{"compound": "gaseous Sn(OtBu)2", "system": "name: bis(tert-butoxo)tin", "method": "G0W0@ωB97X-D3(BJ)//ωB97X-D3(BJ)", "remark": "not checked against measurements", "binding energy of occupied level 20, counted from the highest, with levels of like energy grouped [eV]": 22.1, "binding energy of occupied level 21, counted from the highest, with levels of like energy grouped [eV]": 22.5, "binding energy of occupied level 22, counted from the highest, with levels of like energy grouped [eV]": 24.5, "binding energy of occupied level 23, counted from the highest, with levels of like energy grouped [eV]": 29.6}